Simulation summary

Ag3ScIn2Se6 [C2/m] | rVV10 (remark: doubtful: it includes the strain energy of another functional's geometry) | heat of formation: -0.5 eV/atom